Calculated properties

Within DFT (r2SCAN), Sr<sub>2</sub>SeH<sub>2</sub> [C2/m] is found to have a calculated band gap of 2.65 eV.
LiAgAlGaS<sub>4</sub> [I-4] was studied in DFT (PBEsol), where its shear modulus (Hill average) equals 22.00 GPa, its Young's modulus (Hill average) equals 58.61 GPa, its elastic constant C11 equals 77.56 GPa, its elastic constant C12 equals 45.66 GPa, its elastic constant C13 equals 50.66 GPa and its elastic constant C33 equals 74.96 GPa.
Cr<sub>4</sub>ZnC<sub>2</sub>P(11-20) [P-6m2] (slab thickness = 7.2 Å) was studied in DFT (PBEsol), where its surface energy equals 2.51 J/m2.
Within DFT (r2SCAN), Zr<sub>2</sub>TaSi<sub>2</sub>(100) [P4/mbm] (slab thickness = 10.2 Å) is found to have a surface energy of 2.70 J/m2.